Simulation summary

At the hybrid DFT (HSE06) level, PdPtTe4 in P2/m shows a calculated band gap with spin-orbit coupling of 0.00 eV.

According to DFT (r2SCAN), MnPdAu4 in C2/m has a calculated band gap with spin-orbit coupling of 0.00 eV.

At the DFT (r2SCAN) level, CaPt2AuO6 in Cmmm shows a calculated band gap with spin-orbit coupling of 0.00 eV.

According to hybrid DFT (HSE06), Ba2Pd3Sb4Sn in P-4m2 has a calculated band gap with spin-orbit coupling of 0.00 eV.

According to hybrid DFT (HSE06), SiTeY2 in R-3m has a calculated band gap with spin-orbit coupling of 0.00 eV.

At the DFT (r2SCAN) level, Fe3Ir12Ru in P4/mmm shows a calculated band gap with spin-orbit coupling of 0.00 eV.

At the r2SCAN+U level, MgNi2O6Sb in R3 shows a calculated band gap with spin-orbit coupling of 0.00 eV.

At the hybrid DFT (HSE06) level, SnTe4Ti in P2/m shows a calculated band gap with spin-orbit coupling of 0.00 eV.